Si-I, In substitutional (In_{Si}), charge 0, spin 1/2, about Cs symmetry, nucleus: Si with 4 Si at 2.33 to 2.36 Å, 2.33 Å from the atom with the most spin; DD-PBE0 on HSE06 geometries (remark: the cell is far too small for this state); net unpaired spin inside the atomic Voronoi polyhedron 0.014 electrons